When a Ga atom (neighbours O at 1.82, 1.85 and 1.87 Å; nearest metal Zn at 2.81 Å; 1.49 Å from the defect) with the most spin in its sphere at an O vacancy (charge +1; the missing O was bonded to 1 In, 1 Ga and 1 Zn; nearest metals Ga at 1.5 Å, Zn at 2.0 Å, In at 2.4 Å, Zn at 3.0 Å and In at 3.6 Å) in low-density amorphous InGaZnO4 (5.24 g/cm³) is calculated with HSE06 on r2SCAN geometries (remark: not checked against measurements; a learned potential made the glass; this method's Ga and In couplings were 30 to 70% too small in two measured radicals; the isotropic part lacks core polarization; this form is never the stable one in HSE06), the ⁶⁹Ga isotropic hyperfine coupling constant is 1586 MHz, the smallest-magnitude ⁶⁹Ga A-tensor principal value is 1517 MHz, the intermediate-magnitude principal value of the ⁶⁹Ga hyperfine tensor is 1519 MHz and the largest-magnitude principal value of the ⁶⁹Ga hyperfine tensor is 1723 MHz.

We ran DFT (r2SCAN) on a Ga atom (neighbours O at 1.83, 1.89, 1.91 and 1.96 Å; nearest metal Ga at 3.00 Å; 1.88 Å from the defect) at an O vacancy (charge +1; the missing O was bonded to 3 Ga; nearest metals Ga at 1.6 Å, Ga at 1.9 Å, Ga at 2.3 Å, Ga at 3.0 Å and Ga at 3.7 Å) in amorphous form of Ga2O3 (remark: not checked against measurements; a learned potential made the glass; this method's Ga and In couplings were 30 to 70% too small in two measured radicals; the isotropic part lacks core polarization; this form is never the stable one in HSE06) and found that its ⁶⁹Ga isotropic hyperfine coupling constant is 357 MHz, its smallest-magnitude ⁶⁹Ga A-tensor principal value is 334 MHz, its intermediate-magnitude principal value of the ⁶⁹Ga hyperfine tensor is 337 MHz and its largest-magnitude principal value of the ⁶⁹Ga hyperfine tensor is 399 MHz.